First-principles data

* Cd2HgIn3Sb3S3 [Cm]: TPSS (remark: doubtful: it includes the strain energy of another functional's geometry) energy of mixing from CdInSbS and HgInSbS in the R3m structure -2.304 meV/atom